Calculated properties

With r²SCAN+rVV10, we obtain for SiB2O5 [P21] an energy barrier for interlayer sliding of 12.12 meV/Å^2 and an interlayer slip barrier (harder-to-shear interface if there are two) of 12.12 meV/Å^2.